Computed values

- bare monoclinic ZrO2(-111), surface Zr atom (bonded to 6 O, and to Cl of the adsorbate; 1.2 Å below the adsorbate-free surface's top heavy atom; one of 4 alike) beside the adsorbed product of the step HfCl4 → HfCl3* + Cl*, coverage 0.75 per nm²: r2SCAN ΔSCF on r2SCAN+rVV10 geometries (remark: its lab check passed, but had no case like this; the product may have lower forms; less sure for a transition metal in a compound) core-level Zr 3d5/2 binding-energy shift (relative to the substrate's own line) 0.16 eV, initial-state part of the Zr 3d5/2 shift (relative to the substrate's own line) 0.16 eV, final-state (screening) part of the Zr 3d5/2 shift (relative to the substrate's own line) 0.00 eV